First-principles data

Formula & Symmetry & System & Functional & Remark & Result \\
\hline
bare (110) face of tungsten & - & trimethylamine adsorbed, surface cell area 1.13 nm² & r2SCAN+rVV10 & - & closest approach of the molecule's N to any surface W atom 2.39 angstrom; Q$_{Bader}$(adsorbate) 0.00 e \\
Mo-doped m-HfO$_{2}$ (space group P21/c), 6.25% Mo and 3.12% charge-compensating vacancies on the cation sites & - & zero pressure, one Hf$_{29}$Mo$_{2}$O$_{64}$ SQS & HSE & not checked against measurements & computed VBM–CBM gap (counting any defect levels) 3.24 eV \\
pristine Mo(110) compared with an amorphous Si$_{3}$N$_{4}$ surface carrying 4.3 NH$_{2}$ and 4.3 NH groups per nm² & - & initial uptake of MoCl5 after the inhibitor ethanol (100 Pa; a layer with a one-molecule gap in each cell wherever it stays), gas-phase precursor at a pressure of 10 Pa & transition-state theory on r2SCAN+rVV10 (no better than guessing on published processes) & this method missed its lab check on sticking probabilities; first steps on ideal surfaces, not a film's selectivity; one patch of a glass that a learned potential made; the slab has a lower form; this approach missed its lab check on selectivity; uptake on Mo(110) is rough; uptake on Si3N4 is rough & orders of magnitude by which uptake on Mo(110) is faster than on Si$_{3}$N$_{4}$ at 250 °C 0.0; orders of magnitude by which uptake on Mo(110) is faster than on Si$_{3}$N$_{4}$ at 400 °C 0.1; orders of magnitude by which uptake on Mo(110) is faster than on Si$_{3}$N$_{4}$ at 550 °C 0.5 \\
gas-phase reaction Hf(vinyl)(OMe)3 → Hf(OMe)3 + vinyl & - & - & PBE0-D3(BJ) & - & Hf-C bond distance to the departing ligand in the reactant complex 2.218 angstrom; total Wiberg-Mayer bond order to the leaving ligand 0.79; relaxed bond stiffness (inverse compliance) of the bond being cleaved 199 N/m; Q$_{Bader}$(L), L = leaving ligand, reactant geometry -0.60 e; unrelaxed electronic dissociation energy 393 kJ mol⁻¹ \\
H$_{2}$Se/NiSi(010) adsorption system, bare substrate, Pnma axes with b < a and b < c & - & 0.89 intact molecules per nm² & vdW-DF2 & not checked against measurements; the thin slab distorts; the surface is metastable, as it has a lower form; at best metastable, as a reacted form is lower in r2SCAN+rVV10 & adsorption energy (negative if bound) -0.36 eV \\
gas-phase dissociative ionization e⁻ + AsH2(NHtBu) → AsH2⁺ + NHtBu + 2 e⁻ & - & - & ωB97M-V//ωB97X-D3(BJ) & not checked against measurements & 0 K thermochemical limit for the reaction 11.81 eV \\
aqueous-phase Si-N cleavage by HF + H$_{3}$PO$_{4}$ in Si(NH$_{2}$)$_{3}$-NH$_{2}$ (SiN cluster model) & - & reactants plus 3 explicit H2O, preformed etchant complex conc. 1 M, associative mechanism & ωB97M-V/SMD//B3LYP-D4 & this method missed its lab check & TS4 Gibbs energy ΔG referenced to the separate reactants at 25 °C (Si–N bond rupture) -106.9 kJ mol⁻¹; free energy of the product complex with respect to the isolated reactants at 25 °C -160.8 kJ mol⁻¹ \\
N-doped amorphous Ga-Zn-O (one N_O, Ga:Zn = 1:5) & - & O site with d(O–Ga) = 1.84 Å and d(O–Zn) = 1.96, 2.06, 2.15 Å in the defect-free cell & HISS & a learned potential made the glass; not checked against measurements, and a related check on crystals missed; one site in one model & charge-state transition level (+1/−1) under the CBM 1.92 eV; charge-state transition level (+1/−1) referenced to the VBM 1.48 eV \\
Si-N bond breaking by acid hydrolysis (H$_{3}$O⁺ in water, Si3N4 cluster model Si(NHSiH$_{3}$)$_{2}$(NH$_{2}$)-NH$_{2}$) & - & microsolvated by 3 extra waters, 1 mol/L etchant, associative route, not the most favorable path found & PBE0-D3(BJ)/SMD//B3LYP-D4 & this method missed its lab check; ωB97M-V's Si-N barriers are far below those from measured etch rates & Gibbs energy of activation at 25 °C taken as the largest increase from the reactants or any preceding minimum 30.3 kJ mol⁻¹ \\
CH$_{2}$NC* + O* → CHNC* + OH* on Co(0001) & - & - & rev-vdW-DF2 & - & breaking C-H bond distance at the TS 1.49 angstrom; length of the forming H-O bond in the transition state 1.25 angstrom; abs(ν$_{imag}$) at the TS, rigid slab 1553 cm-1; q$_{Bader}$(ads) at the TS -1.55 e; ZPE difference between transition state and initial state -0.18 eV \\
amorphous 4:2:3 indium-gallium-zinc oxide & - & In atom (bonded to 6 O; 2.65 Å from the defect) at an O vacancy holding one H (charge -1; as H on metal; the missing O was bonded to 1 In, 1 Ga and 1 Zn; nearest metals Ga at 1.4 Å, In at 1.8 Å, Zn at 2.2 Å, In at 3.2 Å and Zn at 3.3 Å) & r²SCAN & such values missed their lab check, which had only other elements; a learned potential made the glass; it may ionize in a larger cell; metals trap two of the electrons, and in HSE06 such forms are almost never as stable as charge +1 & ¹¹⁵In quadrupole coupling C_Q (eQV_zz/h) -134 MHz; quadrupolar asymmetry parameter η$_{Q}$ 0.71 \\
amorphous SiO2 with 4.1 OH per nm² & - & MoCl5 adsorbed on a full inhibitor layer of butyl(dimethylamino)dimethylsilane (bound by SiMe2(nBu)(NMe2) + H* → SiC6H15* + C2H7N; 2.1 per nm²), 1.45 nm² cell & r2SCAN+rVV10 & one patch of a glass that a learned potential made; the slab has a lower form & closest approach of the molecule's Cl to any surface Si atom 3.53 angstrom; h(Mo) of the precursor above the uppermost heavy atom of the unperturbed layer -1.0 angstrom; Q$_{Bader}$(adsorbate) -0.02 e \\
Ru(C5H7O2)2 adsorbed on the (0001) facet of Ru & - & acac: acetylacetonate & rev-vdW-DF2 & this method missed its lab check & ΔE$_{form}$ (ref. Ru(s), CH$_{4}$(g), H$_{2}$O(g), H$_{2}$(g)) 8.45 eV \\
wurtzite Al0.67Sc0.33N with Zn on 2.08% of the cation sites and Ti on 2.08% of the cation sites & - & stress-free, one quasi-random Al30Sc16TiZnN48 cell & DFT-LDA & the same calculation in r2SCAN+rVV10 missed its lab check & electromechanical coupling factor kt² 28.6 % \\
4H-silicon carbide & P6$_{3}$mc, #186 & substitutional Mn on the Si site, 4H polytype, charge +1, spin 1, on the hexagonal site of Si, about C3v symmetry, nucleus: Mn with 4 C at 1.91 to 1.92 Å, part of the defect and with the most spin & DD-PBE0 on HSE06 geometries & not checked against measurements; may be spin-contaminated & C$_{Q}$(⁵⁵Mn) 2.03 MHz \\
Li and Al co-doped wurtzite ZnO (4.17% and 4.17% of cation sites, respectively) & - & stress-free, Zn$_{44}$Li$_{2}$Al$_{2}$O$_{48}$ SQS supercell, one configuration, monodomain & HSE & not checked against measurements & e$_{33}$ 1.14 C/m²; e$_{31}$ -0.56 C/m²; e$_{15}$ -0.42 C/m²; piezoelectric stress constant e$_{31}$,f of a clamped thin film -1.09 C/m² \\
decomposition of surface-bound CH$_{3}$CH$_{2}$CH$_{2}$ to surface-bound CH$_{3}$CHCH$_{2}$ and hydrogen adatom on Mo(321) & - & - & RPBE//rev-vdW-DF2 & not checked against measurements & reaction energy E$_{rxn}$, non-interacting separate adsorbates -0.24 eV \\
AlCl3 adsorbed on GaN(0001), with H on three in four of the top Ga atoms & - & coverage 0.95 per nm², intact & r2SCAN+rVV10 & partly dissociated, with a bond stretched by over 18%; the slab has an unscreened polarization field; a bond of the surface opens & Q$_{Bader}$(adsorbate), net 0.21 e; adsorption-induced change in vacuum level, ΔE$_{vac}$ 0.16 eV \\
gaseous SnHI3⁻ & - & doublet, anion of: hydridotriiodotin & ωB97X-D3(BJ) & - & vibrational zero-point energy 0.219 eV; lowest vibrational frequency in the harmonic approximation 16 cm-1; highest harmonic vibrational frequency 1831 cm-1 \\
4H-SiC (P63mc) with a substitutional In concentration of 1.0×10²¹/cm³ (2.08% of C lattice sites) & - & neutral dopant in a periodic supercell, hexagonal site with 4 Si neighbors, undoped r2SCAN lattice parameters, 3m site symmetry, without SOC & TASK on r2SCAN geometries & not checked against measurements; another form is close in energy, and other methods may prefer it & computed mean energy of the lowest minority-spin In p level in the gap (above the valence band edge) 1.41 eV; computed bottom of the lowest minority-spin In p level in the gap (above the valence band edge) 1.36 eV; computed top of the lowest minority-spin In p level in the gap (above the valence band edge) 1.44 eV; filling of the lowest minority-spin In p level in the gap 100 %; share on In of the lowest minority-spin In p level in the gap 31 % \\
isolated neutral Cr–W atom pair & - & lowest potential curve found, separated-atom asymptote set to zero & scalar-relativistic Hartree-Fock & not checked against measurements; lacks spin-orbit coupling, which matters here & V(r = 1.6 Å) 9.430 eV; V(r = 1.8 Å) 4.846 eV; V(r = 2 Å) 2.538 eV \\
bond cleavage in gaseous CrO$_{2}$Cl$_{2}$⁻ yielding CrO$_{2}$Cl⁻ and a neutral Cl atom & - & - & ωB97M-V//ωB97X-D3(BJ) & not checked against measurements; unsure, as CCSD(T) disagrees; the double hybrid and the other functionals disagree & energy of dissociation at 0 K 3.32 eV \\
amorphous InGaZnO$_{4}$ quenched at 270 K/ps & - & Zn atom (bonded to 4 O at 1.91 to 2.05 Å), sample 3, generated by quenching, no defect introduced & LAK on r2SCAN geometries & such values missed their lab check; a learned potential made the glass; the sign means little, as η is near 1 & QCC C_Q for Zn-67 10.2 MHz \\
gaseous RuCp(SiH3)(CO)2 & - & name: dicarbonyl(cyclopentadienyl)(silyl)ruthenium & ωB97X-D3(BJ) & - & Cp(centroid)–Ru–Si angle 118 degrees \\
H at an O vacancy site in amorphous Ga Zn oxide with Ga and Zn in the atomic ratio 5:1 & - & - & HISS & a learned potential made the glass; not checked against measurements & site-to-site variation (standard deviation) of the +1/-1 defect level 0.28 eV; site-to-site standard deviation of the +1/-1 thermodynamic transition level, allowing any energy-lowering hop in each charge state 0.23 eV \\
V_O-2H complex in a-InGaZnO with In:Ga:Zn = 10:1:1 & - & - & DD-PBE0 & a learned potential made the glass; not checked against measurements & spread (1σ) over sites in the reaction energy per H of H$_{2}$ gas filling the vacancy, with charge 0 empty and 0 filled and the Fermi energy at the CBM 0.23 eV; spread (1σ) over sites in the reaction energy per H of H$_{2}$ gas filling the vacancy, with charge +2 empty and 0 filled and the Fermi energy at the CBM 0.37 eV \\
polar orthorhombic (Pca21) ZrO2 with Lu on 18.8% of the cation sites and compensating vacancies on 4.69% of the O sites & - & stress-free, one quasi-random Zr26Lu6O61 cell, single domain, axis 1 the long one and 3 along the polarization as counted from fluorite & DFT-LDA & not checked against measurements; the polar phase is strongly distorted & elastic stiffness constant C$_{11}$ 341 GPa; elastic stiffness constant C$_{22}$ 404 GPa; elastic stiffness constant C$_{33}$ 378 GPa; elastic stiffness constant C$_{23}$ 138 GPa; elastic stiffness constant C$_{13}$ 105 GPa; elastic stiffness constant C$_{12}$ 142 GPa \\
germanium-I & - & complex of substitutional Sn and a H interstitial defect, total spin moment of 1 μB in the 0 charge state and 0 μB in the -1 charge state & r²SCAN & one charge is never the lowest (negative U); the carrier changes its orbital on the way; such barriers missed their lab check, and real ones can be far lower & Marcus barrier for electron capture in charge state 0 0.23 eV; E$_{b}$ (Marcus), hole capture, q = -1 0.00 eV \\
m-hafnium oxide & - & complex of substitutional Ti on the Hf site and an O monovacancy, charge +1, spin 1/2, on the O site with 3 Hf at a mean 2.08 Å, about C1 symmetry, nucleus: Hf with 7 O at 2.06 to 2.27 Å, 3.32 Å from the atom with the most spin & HSE & hardly checked against measurements for such a metal; the isotropic part lacks core polarization & smallest-magnitude principal value of the ¹⁷⁷Hf hyperfine tensor 10.1 MHz; principal component of A(¹⁷⁷Hf) with the second-largest magnitude 10.7 MHz; ¹⁷⁷Hf A-tensor eigenvalue of largest magnitude 11.6 MHz \\
bare RuAl(110) surface & - & N atom (bonded to 2 C and Sn, and to Ru of the surface; one of 2 alike) of intact adsorbed Sn(NMe2)4, surface coverage 1.00 nm⁻² & PBEsol ΔSCF on r2SCAN+rVV10 geometries & its lab check passed, but had no case like this; partly dissociated, with a bond stretched by over 18%; at best metastable, as a reacted form is lower & nitrogen 1s electron binding energy below the Fermi level after calibration against a single experimental peak 398.02 eV \\
Si(110) surface with all other surface sites capped by H & - & reaction SiH2Cl* → SiH* + HCl(g) (elimination from an adsorbed fragment; the group's Cl leaves with one of its own H atoms) at two bonded surface atoms (Ge-SiH2Cl and Ge-H), 1.25 nm² supercell & rev-vdW-DF2//r2SCAN+rVV10 & not checked against measurements & E$_{rxn}$ to fully separated products 2.66 eV; ΔE$_{rxn}$ (adsorbed products, before desorption) 2.39 eV; desorption energy of the volatile product 0.27 eV \\
reaction Ta(N(CH3)2)2* → Ta(N(CH3)2)* + N(CH3)2* on Al-terminated Al3Ta(110) & - & - & harmonic transition-state theory on optB88-vdW//rev-vdW-DF2 & the same calculation in rev-vdW-DF2 missed its lab check on barriers & base-10 logarithm of the forward reaction rate constant in s⁻¹ at 200 °C 2.6; base-10 logarithm of the forward reaction rate constant in s⁻¹ at 300 °C 4.5; base-10 logarithm of the forward reaction rate constant in s⁻¹ at 400 °C 5.9; common logarithm of the rate constant of the back reaction in s⁻¹ per site, at 300 °C and unit coverages 6.7 \\